Simulation summary

Formula & Symmetry & System & Functional & Remark & Result \\
\hline
cubic SrNbO$_3$ & - & - & r2SCAN & - & weighted surface energy γ̄ (Wulff shape) 1.36 J/m^2; flatness of the Wulff polyhedron 1; elongation of the crystal's equilibrium form 1; ECS sphericity 0.98; formation energy of a 5-nanometer particle -2.953 eV per atom \\
Na2SrO2 & P-3m1 & - & r2SCAN & without LO-TO splitting & highest-frequency Γ mode without LO–TO splitting 408 cm⁻¹ \\
PtMoO4 & P4/n & - & r2SCAN+U & - & calculated band gap 1.7 eV \\
Y6Mg3O2N2Se6F2 & P-1 & (1-22) surface & r2SCAN & on (1−22), next to N and Y & dissociative adsorption barrier of gas-phase H$_2$ (r2SCAN) 0.19 eV; activation barrier E$_a$ for H$_2$(ads) dissociation calculated with the r2SCAN functional 0.36 eV; transition-state energy E$_{TS}$ for dissociative adsorption of H$_2$ (r²SCAN) 0.19 eV; E$_{FS}$(H$_2$ dissociation, adjacent fragments, r²SCAN) -0.27 eV \\
Al5Rh3O12 & R3 & interstitial K & r2SCAN, against HSE06's band edges & - & donor energy level below the bottom of the conduction band 1.08 eV; acceptor ionization energy ΔE$_A$ from the valence band edge 2.74 eV; ionisation energy of the defect's deepest level with respect to the closer band edge 1.08 eV \\
MoRe2As7 & Cmce & - & r2SCAN+rVV10 & - & elastic shear modulus 119 GPa; Young's modulus 292 GPa \\
rutile ZnF2 & P42/mnm & - & r2SCAN & - & net spin moment 0.0 μ_B/atom \\
Rb2Ti2O5 & P4/nmm & - & r2SCAN & - & heat of formation -2.8 eV per atom \\
Sc8Zr7N6 & R-3m & neutral N vacancy & r2SCAN & - & total magnetic moment difference (cell with one vacancy minus perfect cell) 0.00 μB \\
Ti$_5$O$_4$ & I4/m & (130) facet & RPBE & on (130), next to Ti & dissociation barrier of adsorbed N$_2$ (RPBE) 0.26 eV; RPBE dissociative adsorption energy of N$_2$ (adjacent fragments) -2.64 eV \\
Y7Ga16Sb & Amm2 & (111) surface & r2SCAN & - & γ$_{surf}$ 0.9 J/m^2 \\
MnFe$_3$Si$_4$ & R3 & (11$\bar{2}$0) facet & r2SCAN & - & γ$_{surf}$ 2.0 J/m^2 \\